Computed values

[GGA-PBE] Ba₂TiTaO₆ in P4/mmm, #123: electronic density of states near the Fermi level (within about 0.2 eV) = 0.239 states/eV per atom
[SevenNet-0+D3(BJ) (machine-learned potential)] ordered Hf₀.₅Ti₀.₅O₂ in Pc, #7: volume = 10.8 Å^3/atom
[PW91] Zn₆S₃SeTe₂ in P3m1, #156: average electron effective mass = 0.13 m₀
[HSE06 hybrid DFT] Li₂TaVO₆ in R3, #146: calculated band gap Eg = 3.74 eV
[SevenNet-0 (machine-learned potential)] Mn4HgPb in P-6m2, -2.4% biaxial strain in the (10-10) plane: volume = 17.8 Å^3/atom
[PBE+D3(BJ)] LiScS₂ in P3m1, #156, under biaxial strain of +1.5% in the (0001) plane, other dimensions fixed: strain energy Es = 2.516 meV/atom, mean biaxial stress (tension positive) = 1.469 GPa
[optB88-vdW] LiBiSeTe in Pmn2₁, #31, uniaxial ε_[001] = +3%, ε⊥ = 0: calculated band gap Eg = 0.89 eV
[r2SCAN meta-GGA] BaInCrF₇ in C2/c, #15: largest local magnetic moment (spin contribution) = 3.740 μB
[r2SCAN meta-GGA] Hf₂ZrWSi₄ in Pmmm, #47, at p = 12 GPa: lattice parameter a = 3.688 Å, b-axis lattice constant = 4.515 Å, lattice constant c = 7.452 Å, mass density = 9.960 g/cc, average nearest-neighbor distance = 2.612 Å, average W-site bond length (12 nearest neighbors) = 2.808 Å
[r2SCAN+rVV10] CaNi₅ in P6/mmm, #191: magnetic moment per atom = 0.42 Bohr magnetons per atom
[SevenNet-l3i5 (machine-learned potential)] chromium(III) chloride (CrCl₃), 2D sheet, in-plane εxx = εyy = +3% (remark: without LO-TO splitting): highest optical phonon frequency at Γ = 369 cm^-1
[PET-OMat-S (machine-learned potential)] CoCu₃ in Pmm2, #25: enthalpy of formation = 0.13 eV atom⁻¹
[GGA-PBEsol] ordered Cd₀.₅Hg₀.₅Se₀.₅Te₀.₅ in P3m1, #156: volume = 31.4 Å^3/atom
[GGA-PBE] ordered Ga₀.₂₅Al₀.₇₅As in Amm2, #38, under biaxial strain of +2.4% in the (100) plane: calculated lowest direct band-gap energy E_dir = 0.653 eV; vs observed: unstrained Ga0.25Al0.75As (alloy, F-43m): smallest direct gap 2.42 eV (300 K, Schottky barrier photoresponse)
[r2SCAN meta-GGA] Fe₂CoNi in Cm, #8: electronic density of states near the Fermi level (within about 0.2 eV) = 0.681 states/eV per atom, mean Fermi speed = 3.566 10⁵ m/s, spin polarization around the Fermi energy = -60.55 %, largest local magnetic moment (spin contribution) = 2.930 μB
[GGA-PBE] Cu₂NiAl in F4̄3m, #216, at p = 10 GPa: volume = 11.4 Å^3/atom